Simulation summary

Within DD-RSH-CAM, Nb_Ti in rhombohedral BTO (remark: less sure for a partly filled d or f shell; this method missed its lab check) is found to have a (+/0) charge transition level above the VBM of 3.76 eV and a (+/0) charge transition level below the CBM of 1.43 eV.
C_Si–N_i in diamond cubic silicon in Fd-3m (total magnetic moment 1 μB for q = 0 and 0 μB for q = -1) was studied in DFT (r2SCAN) (remark: this method missed its lab check), where its (0/-) charge transition level above the VBM equals 0.72 eV and its (0/-) charge transition level below the CBM equals 0.06 eV.
Within hybrid DFT (HSE06), Mn_i in sphalerite zinc telluride (remark: a lower state may be missing; the guest may have taken a host atom's site; spin-orbit coupling matters here, and is left out; less sure for a partly filled d or f shell; this method missed its lab check) is found to have a (2+/+) charge transition level above the VBM of 1.10 eV, a (2+/+) charge transition level below the CBM of 1.22 eV, a (+/0) charge transition level above the VBM of 1.44 eV and a (+/0) charge transition level below the CBM of 0.88 eV.
Within DFT (r2SCAN), Ge_Mg in magnesia (MgO) in Fm-3m (total magnetic moment 1 μB for q = +1 and 0 μB for q = 0) (remark: one charge is never the lowest (negative U); this method missed its lab check) is found to have a (+/0) charge transition level above the VBM of 2.92 eV and a (+/0) charge transition level below the CBM of 2.77 eV.
Ar_i in ordered AlSb0.5As0.5 in P-4m2 (atomically ordered alloy) was studied in hybrid DFT (HSE06) (remark: the carriers may be the host's own; a charge may not be stable; a lower state may be missing; spin-orbit coupling matters here, and is left out; this method missed its lab check), where its (2+/0) charge transition level above the VBM equals 0.03 eV and its (2+/0) charge transition level below the CBM equals 1.31 eV.
an Rh atom inserted into amorphous TiSi2O6 (averaged over the lowest-energy site in each cell) was studied in DFT (r2SCAN) (remark: not checked against measurements; a learned potential made the glass), where its (3+/2+) charge transition level above the VBM equals 0.86 eV, its (2+/+) charge transition level above the VBM equals 1.38 eV, its (+/0) charge transition level above the VBM equals 2.66 eV and its (0/-) charge transition level above the VBM equals 3.27 eV.
Ga_As–V_As in cubic gallium(III) arsenide (N↑ − N↓ equivalent to 1 μB at q = -2 and 0 μB at q = -3, higher-lying local minimum at q = -2) was studied in DFT (r2SCAN) (remark: one charge is never the lowest (negative U); the same atoms are lower as another defect; this method missed its lab check), where its (2-/3-) charge transition level above the VBM equals 0.78 eV and its (2-/3-) charge transition level below the CBM equals 0.17 eV.
Within DFT (r2SCAN), Hf_Si–F_i in alpha-quartz silicon dioxide in P3221 (N↑ − N↓ equivalent to 1 μB at q = 0 and 0 μB at q = -1, higher-lying local minimum at q = -1) (remark: this method missed its lab check) is found to have a (0/-) charge transition level above the VBM of 1.26 eV and a (0/-) charge transition level below the CBM of 5.35 eV.
A pair made of Sc incorporated on the Si sublattice and vanadium incorporated on the Si sublattice in 4H-silicon carbide (most stable configuration of each charge state) was studied in hybrid DFT (HSE06) (remark: its two charges lie on unlike sites or axes; not checked against measurements), where its (+/0) charge transition level above the VBM equals 0.05 eV, its pressure derivative of the (+1/0) level position above the valence-band maximum equals 3 meV/GPa and its ∂(E_CBM − ε(+1/0))/∂P equals -1 meV/GPa.
Within DD-RSH-CAM, F_Se in ordered Mg0.5Zn0.5Se in P-4m2 (atomically ordered alloy) (remark: this method missed its lab check) is found to have a (+/-) charge transition level above the VBM of 2.96 eV and a (+/-) charge transition level below the CBM of 0.79 eV.
Al_Si–B_Si in hafnon (hafnium orthosilicate) (most stable configuration of each charge state) was studied in hybrid DFT (HSE06) (remark: not checked against measurements), where its (0/-) charge transition level above the VBM equals 1.34 eV, its pressure derivative of the (0/-1) level position above the valence-band maximum equals -26 meV/GPa and its ∂(E_CBM − ε(0/-1))/∂P equals 51 meV/GPa.
Within DD-RSH-CAM, W on La's site in cubic La2O3 in Ia-3 (on the 24d site with 6 O neighbours at a mean 2.45 Å) (remark: spin-orbit coupling matters here, and is left out; less sure for a partly filled d or f shell; r2SCAN misplaces the host's 4f levels; the host's gap may be too wide) is found to have a (0/-) charge transition level above the VBM of 5.28 eV, a (0/-) charge transition level below the CBM of 0.94 eV, a (-/2-) charge transition level above the VBM of 5.67 eV and a (-/2-) charge transition level below the CBM of 0.55 eV.
Within DD-r2SCAN, interstitial C in monoclinic ZrO2 in P21/c (net spin 1 μB at charge +1 and 0 μB at charge 0) (remark: one charge is never the lowest (negative U)) is found to have a (+/0) charge transition level above the VBM of 4.07 eV and a (+/0) charge transition level below the CBM of 1.94 eV.
Sr_Al in ordered Ga0.75Al0.25P in P-43m (atomically ordered alloy) was studied in hybrid DFT (HSE06) (remark: not checked against measurements), where its (0/-) charge transition level above the VBM equals 0.66 eV and its (0/-) charge transition level below the CBM equals 1.62 eV.
V_Ti in tetragonal STO in I4/mcm (N↑ − N↓ equivalent to 0 μB at q = -2 and 1 μB at q = -3, higher-lying local minimum at q = -2) was studied in DD-r2SCAN (remark: one charge is never the lowest (negative U); depends on the cell's size; may include a distortion of the host itself), where its (2-/3-) charge transition level above the VBM equals 1.49 eV and its (2-/3-) charge transition level below the CBM equals 2.26 eV.
Within DD-r2SCAN, V_O–V_O in ordered Hf0.5Zr0.5O2 in Pc (two O sites: 2 Hf + 2 Zr at d̄ = 2.19 Å, and 2 Hf + 2 Zr at d̄ = 2.19 Å, M = 1 μB (q = +1), 0 μB (q = 0), metastable at q = +1) is found to have a (+/0) charge transition level above the VBM of 4.31 eV and a (+/0) charge transition level below the CBM of 2.02 eV.